First-principles data

Ca1 Cu1 N1 (P4₂/mmc)
functional: HSE06 hybrid DFT
calculated band gap E_g: 1.38 eV

RbY3S4 (R-3m)
functional: r2SCAN+rVV10
average volume per atom: 23.7 Å³/atom